Calculated properties

electron-impact dissociative attachment of CH2ClCH2Cl gas forming CH2ClCH2 and Cl⁻, parent molecule: 1,2-dichloroethane by r²SCAN-D4//ωB97X-D3(BJ) (remark: not checked against measurements) -> thermodynamic energy threshold E_thr at 0 K -0.20 eV
the gas-phase dissociative ionization e⁻ + MgCl(NHtBu) → Mg(NHtBu) + Cl⁺ + 2 e⁻ by PBE0-D3(BJ)//ωB97X-D3(BJ) (remark: not checked against measurements) -> thermodynamic energy threshold E_thr at 0 K 17.72 eV
gas-phase dissociative electron attachment e⁻ + Hmmp → CH3OCH2C(CH3)OH + CH3⁻, parent molecule: 1-methoxy-2-methyl-2-propanol by PBE0-D3(BJ)//ωB97X-D3(BJ) (remark: not checked against measurements) -> thermodynamic energy threshold E_thr at 0 K 3.50 eV
EI fragmentation ZnF + e⁻ → F⁺ + Zn + 2e⁻ in the gas phase by PBE0-D3(BJ)//ωB97X-D3(BJ) (remark: not checked against measurements) -> thermodynamic energy threshold E_thr at 0 K 20.33 eV
the gas-phase dissociative ionization e⁻ + PH2(OEt) → PH2 + OEt⁺ (rearranged) + 2 e⁻ by r²SCAN-D4//ωB97X-D3(BJ) (remark: not checked against measurements) -> thermodynamic energy threshold E_thr at 0 K 9.49 eV
gas-phase dissociative electron attachment e⁻ + TiCl4(NMe3) → TiCl4⁻ + NMe3 by PBE0-D3(BJ)//ωB97X-D3(BJ) (remark: not checked against measurements) -> thermodynamic energy threshold E_thr at 0 K -2.13 eV
the gas-phase ion-pair formation e⁻ + Mn(allyl)2 → Mn(allyl)⁺ + allyl⁻ + e⁻ by PBE0-D3(BJ)//ωB97X-D3(BJ) (remark: not checked against measurements; a ground state's spin is unsure) -> thermodynamic energy threshold E_thr at 0 K 8.36 eV
gas-phase electron-impact dissociative ionization Al(O2CH)3 + e⁻ → O2CH⁺ (rearranged) + Al(O2CH)2 + 2e⁻ by PBE0-D3(BJ)//ωB97X-D3(BJ) (remark: not checked against measurements) -> thermodynamic energy threshold E_thr at 0 K 13.36 eV
H-atom loss on electron ionization of gaseous IrH2Cl2 (products: IrHCl2⁺ + H + 2 e⁻) by B2GP-PLYP-D3(BJ)//ωB97X-D3(BJ) (remark: not checked against measurements) -> thermodynamic energy threshold E_thr at 0 K 12.33 eV
the gas-phase dissociative ionization e⁻ + TaCl2Br2 → TaCl2Br + Br⁺ + 2 e⁻ by CCSD(T)//ωB97X-D3(BJ) (remark: not checked against measurements; a ground state's spin is unsure) -> thermodynamic energy threshold E_thr at 0 K 15.42 eV
Si⁻ production from gas-phase SiO by electron attachment with O atom loss by CCSD(T)//ωB97X-D3(BJ) (remark: not checked against measurements) -> thermodynamic energy threshold E_thr at 0 K 6.72 eV
gas-phase dissociative electron attachment e⁻ + GeCl3(dmae) → GeCl3⁻ + dmae, dmae: 2-dimethylaminoethoxo by B2GP-PLYP-D3(BJ)//ωB97X-D3(BJ) (remark: not checked against measurements) -> thermodynamic energy threshold E_thr at 0 K 0.17 eV